Compound; System; Theory; Remark; Result
N2O* → NO* + N* on Ru(0001) precovered with 9.8 CO/nm²; slab cell with a surface area of 1.02 nm²; r²SCAN+rVV10//rev-vdW-DF2; "the same calculation in rev-vdW-DF2 missed its lab check on clean surfaces' barriers; the barrier may be too high, as the path starts above the reactants' lowest state"; "activation barrier from the adsorbed reactant 0.27 eV; reverse activation barrier from the separately adsorbed products 2.04 eV; energy of the transition state relative to the gas-phase reactant -0.66 eV; energy of the transition state less that on the clean surface, both relative to the gas 0.71 eV"
reaction Ir(C2H4)2(acac)* → Ir(C2H4)2* + acac* on Ir(111) precovered with 5.0 C2H5 per nm²; 1.61 nm² cell, acac: acetylacetonate; RPBE//rev-vdW-DF2; "the barrier may be too high, as the path starts above the reactants' lowest state; DFT didn't follow the whole path; the reactant is unbound in this method, so this means little"; activation barrier from the adsorbed reactant 5.21 eV